* scheelite-type KTcO4 (I41/a), (001) surface, 12.6 Å film: DFT (PBEsol) computed band gap 3.4 eV